compound  system  theory  Wiberg bond order from Nb to the ligand's sulfuryl O  min. Nb–O(hydroxo) Wiberg bond order (WBO)  largest Nb–hydroxide Wiberg bond order  lowest Nb–OH2 Wiberg bond index  max Wiberg BO for Nb–aqua bonds
aqueous [Nb(SO4)(OH)3(H2O)2]  distorted octahedral, singlet, ligand bound by 1 sulfuryl O; ligand, in any protonation state: sulfate  ωB97M-V/SMD//B3LYP-D4 with no outer waters  0.67  1.02  1.06  0.31  0.34